First-principles data

At the r²SCAN+rVV10//rev-vdW-DF2 level, the reaction Rh(CH3C(O)CHC(CH2)O)(cod)* → Rh(cod)* + CH3C(O)CHC(CH2)O* on Rh(111) (cod: 1,5-cyclooctadiene) (remark: the same calculation in rev-vdW-DF2 missed its lab check; the slab's lower magnetic state isn't used) shows an ETS − EIS, with the adsorbed reactant as initial state of 0.43 eV.

According to r²SCAN+rVV10//rev-vdW-DF2, the elementary step Al(CH3CH(CH2)CH3)Cl* → Cl* + Al(CH3CH(CH2)CH3)* on the Al/Rh termination of RhAl(110) (remark: the same calculation in rev-vdW-DF2 missed its lab check) has an ETS − EIS, with the adsorbed reactant as initial state of 0.06 eV.

At the rev-vdW-DF2 level, the reaction Al(CH3)I2* → AlI2* + CH3* on Al-terminated γ-TiAl(110) (remark: this method missed its lab check) shows an ETS − EIS, with the adsorbed reactant as initial state of 0.28 eV and a transition-state energy relative to the gas-phase reactant of -1.63 eV.

According to RPBE//rev-vdW-DF2, the reaction tmm* → CH2C(CH)CH2* + H* on Ru(10-15) (tmm: trimethylenemethane) has an ETS − EIS, with the adsorbed reactant as initial state of 0.84 eV.

At the RPBE//rev-vdW-DF2 level, bond scission in CH3O* yielding HCHO* + H* on Si-terminated HfSi(210) (axes chosen so that b < c < a) shows an ETS − EIS, with the adsorbed reactant as initial state of 1.83 eV.

According to rev-vdW-DF2, the reaction TaCp(CO)* → Ta(Cp)* + CO* on Si-terminated TaSi2(10-12) (remark: this method missed its lab check; the surface itself rearranges) has an ETS − EIS, with the adsorbed reactant as initial state of 0.50 eV.

According to rev-vdW-DF2, the elementary step CH3C* → CH2C* + H* at the Al/Sc-terminated (111) surface of Al3Sc (remark: this method missed its lab check) has an ETS − EIS, with the adsorbed reactant as initial state of 0.63 eV.

According to RPBE//rev-vdW-DF2, the reaction SiH3I* → SiH2I* + H* on Si-terminated TiSi(210) (axes b < c < a) (remark: it probably has a faster way to split) has an ETS − EIS, with the adsorbed reactant as initial state of 0.18 eV and a transition-state energy relative to the gas-phase reactant of -0.58 eV.

At the RPBE//rev-vdW-DF2 level, WCl2* → WCl* + Cl* on W(110) shows an ETS − EIS, with the adsorbed reactant as initial state of 0.79 eV.

According to r²SCAN+rVV10//rev-vdW-DF2, the reaction MoH(Cp)* → Mo(Cp)* + H* on Si-terminated tetragonal MoSi2(112) (remark: the same calculation in rev-vdW-DF2 missed its lab check) has an ETS − EIS, with the adsorbed reactant as initial state of 0.08 eV.

At the rev-vdW-DF2 level, the reaction Si(CH3)2(OC(CF3)(CHC(CF3)(O)))* → hfac* + Si(CH3)2* on Ir(111) (hfac: hexafluoroacetylacetonate) (remark: this method missed its lab check) shows an ETS − EIS, with the adsorbed reactant as initial state of 0.68 eV.

At the r²SCAN+rVV10//rev-vdW-DF2 level, bond scission in Ta(HCl)(NH)Cl* to give Ta(NH)Cl* and HCl* on the N-terminated ε-TaN(10-11) slab (remark: the same calculation in rev-vdW-DF2 missed its lab check; only an estimate, as no saddle converged; a reactant or product has no intact minimum) shows an ETS − EIS, with the adsorbed reactant as initial state of 0.43 eV.

At the r²SCAN+rVV10//rev-vdW-DF2 level, the elementary step CH3CH2CH2* → CH3CHCH2* + H* on the Ru/Si-terminated (110) surface of RuSi in the CsCl structure type (remark: the same calculation in rev-vdW-DF2 missed its lab check) shows an ETS − EIS, with the adsorbed reactant as initial state of 0.76 eV.

According to RPBE//rev-vdW-DF2, splitting of adsorbed CN into adsorbed carbon and adsorbed N on Si-terminated Mo3Si(110) (remark: the barrier may be too low, as DFT didn't follow the whole path) has an ETS − EIS, with the adsorbed reactant as initial state of 1.33 eV.

According to rev-vdW-DF2, the reaction CuO(dmap)* → Cu(dmap)* + O* on Cu(111) (dmap: 1-dimethylamino-2-propoxide) (remark: this method missed its lab check; the saddle has no imaginary mode on a rigid slab) has an ETS − EIS, with the adsorbed reactant as initial state of 0.27 eV.

At the rev-vdW-DF2 level, N transfer from adsorbed HfNBr2 to the Hf/N-terminated HfN(100) surface to give HfBr2* and N* (remark: this method missed its lab check; the program warned about an electronic state) shows an ETS − EIS, with the adsorbed reactant as initial state of 3.12 eV.